r2SCAN+rVV10 predicts that the (101) Hg₂ZnTe₃ surface (space group Cc, #9) (Te termination above Hg₂ZnTe, from the bulk band edges) has an electron affinity of 4.91 eV.
r²SCAN predicts that the (100) surface of SrSe2O5 (space group P-1) (ending in O over O and 2 Se, from the bulk band edges) has an electron affinity of 3.07 eV.
r²SCAN gives the (112̄2) aluminium phosphite surface (space group P6₃/m, #176) (H termination above 2 O (out of PO₃), Al₂HPO₂ (out of Al₂HP₂O₂), O, P (out of Al₂HP₂O₂), PO (out of PO₃), H and 2 O, from the bulk band edges) an electron affinity of 0.30 eV.
HSE06 predicts that the (001) surface of Li6Nb2O7 (space group P-1) (ending in Li over O, from the bulk band edges) (remark: The ionisation energy lies outside the usual range, so it may be wrong) has an electron affinity of 0.93 eV.
HSE06 gives the (111̄) Cu₂CdSnTe₃S surface (space group Cm, #8) (Te termination above Sn, from the bulk band edges) an electron affinity of 4.41 eV.
HSE06 predicts that the (110) Al₄SnO₇ surface (space group Pmn2₁, #31) (Al termination above O, from the bulk band edges) has an electron affinity of 2.90 eV.
r²SCAN gives the (110) ordered ZnSn₀.₅Ge₀.₅As₂ surface (space group I4̄, #82) (As termination above ZnGe, from the bulk band edges) an electron affinity of 4.65 eV.
r2SCAN+rVV10 predicts that the (001) selenious anhydride surface (space group P2₁2₁2₁, #19) (O termination above Se, from the bulk band edges) has an electron affinity of 4.80 eV.
HSE06 predicts that the (101̄0) BaSeF₆ surface (space group R3̄m, #166) (F termination above 2 F and BaSe, from the bulk band edges) has an electron affinity of 1.98 eV.
r²SCAN gives the (112̄0) barium fluorogermanate surface (space group R3̄m, #166) (2 F termination above BaGeF₂, from the bulk band edges) an electron affinity of 2.49 eV.
HSE06 predicts that the (010) surface of perovskite SrHfS3 (space group Pnma) (ending in SrS over S, from the bulk band edges) has an electron affinity of 2.47 eV.
r2SCAN+U gives the (010) surface of CaCoTe2O8 (space group Cmmm) (ending in 2 O over CaCoTe2O4, from the bulk band edges) an electron affinity of 5.65 eV.
HSE06 predicts that the (011̄2) BaPb₂(CO₃)₂F₂ surface (space group R3̄m, #166) (F termination above PbO and C, from the bulk band edges) has an electron affinity of 1.60 eV.
HSE06 predicts that the (110) surface of KSmP4O12 (space group C2/c) (ending in O over Sm, from the bulk band edges) (remark: 4f levels left out) has an electron affinity of 0.96 eV.
r²SCAN predicts that the (101̄) Ba₂Cu₂ThS₅ surface (space group C2/m, #12) (half a layer of Cu termination above S and S, from the bulk band edges) has an electron affinity of 3.76 eV.
r²SCAN gives the (20-1) surface of Zn2O(SO4) (space group C2/m) (ending in 2 O over O, from the bulk band edges) an electron affinity of 3.85 eV.
r2SCAN+U predicts that the (100) SrV₃O₇ surface (space group Pnma, #62) (Sr termination above 2 O, O and 2 V, from the bulk band edges) has an electron affinity of 0.89 eV.
r2SCAN+rVV10 gives the (010) CuHg₂AlTe₄ surface (space group Pmn2₁, #31) (Hg₂Te₂ termination above CuAlTe₂, from the bulk band edges) an electron affinity of 4.39 eV.
r2SCAN+rVV10 predicts that the (110) germanium(IV) selenide surface (space group Ibam, #72) (Se termination above Se and 2 Ge, from the bulk band edges) has an electron affinity of 4.83 eV.
HSE06 gives the (101) ordered AgGa₀.₅Al₀.₅Te₂ surface (space group I4̄, #82) (Ag termination above Te, Ag, Te and Al, from the bulk band edges) an electron affinity of 3.78 eV.
HSE06 gives the (001) surface of Ba3SrS4 (space group P4/mmm) (ending in BaS over BaS and BaS, from the bulk band edges) an electron affinity of 1.74 eV.
HSE06 predicts that the (0001) Ca₃Mg₂Cu₂Sb₄ surface (space group P3̄m1, #164) (Mg termination above Sb, from the bulk band edges) has an electron affinity of 2.29 eV.
r2SCAN+U gives the (001) MnGe₂F₆ surface (space group C2/c, #15) (F termination above GeF₂, from the bulk band edges) an electron affinity of 2.40 eV.
HSE06 gives the (110) LaY₇O₁₂ surface (space group C2/c, #15) (YO₂ termination above O, from the bulk band edges) an electron affinity of -0.22 eV.